WC gives an indium-for-aluminum substitution (In_Al) (next to 2 As and 2 P) in AlGa₂P₂As (Pmm2, No. 25) (1 out of 4) a calculated widest band gap in the vicinity of the Fermi level of 1.311 eV and a calculated gap between the highest occupied and lowest unoccupied levels of 1.311 eV. HSE06 predicts that the (010) face of ordered In₀.₅Ga₀.₅BAs₂ (P1, No. 1) (5.5 Å slab) has an electron affinity (EA) of 5.0 eV. r2SCAN gives Ru₂SmSi₂ (I4/mmm, No. 139) a calculated band gap of 0.0 eV. PBEsol predicts that Co3Ni (P63/mmc) has a lattice parameter a of 4.910 angstrom, a cell length c of 3.974 angstrom, a density of 9.428 g/cm3, an avg. NN distance r_NN of 2.438 angstrom and a minimum nearest-neighbour distance of 2.435 angstrom. PBEsol predicts that the (10-10) surface of Y2Fe3Si (P63/mmc) (4.4 Å film) has a net magnetic moment μ of 1.0 Bohr magnetons per atom. r²SCAN+SOC predicts that the (001) face of Au₃Pd₂La₂ (C2/m, No. 12) (13.4 Å slab) has a N(E) within ~0.2 eV of E_F of 0.517 states/eV per atom. PBEsol+DMFT gives the (112̄0) face of ordered CrW₀.₅Mo₀.₅N₂ (P6̄m2, No. 187) (7.0 Å slab) a maximum long-time d-shell magnetic moment in the paramagnetic phase of 1.398 μB, a largest unscreened (instantaneous) d-shell local moment of 2.393 μB and a quasiparticle mass enhancement 1/Z of 2.146. SevenNet-0 (machine-learned potential) gives a neutral vacant hafnium site (Va_Hf) (13-fold site) in Hf₃Co₂Si₄ (C2/m, No. 12) (27-atom supercell, elemental reference states) an E_f of 3.2 eV.